Computed values

| formula | symmetry | system | functional | result |
|---|---|---|---|---|
| GaAlSb<sub>2</sub> | #160 | biaxial ε<sub>∥</sub> = -1.2%, (0001) plane | PET-MAD-S 1.6 (machine-learned potential) | E(ε) − E(0) 2.884 meV/atom; average in-plane stress (tensile positive) -1.347 GPa |
| InGa<sub>4</sub>As<sub>2</sub>Sb<sub>3</sub> | #160 | uniaxial [0001] strain of -1.5% | PET-OMat-S (machine-learned potential) | E(ε) − E(0) 1.820 meV/atom; axial stress under uniaxial loading (tensile positive) -1.344 GPa |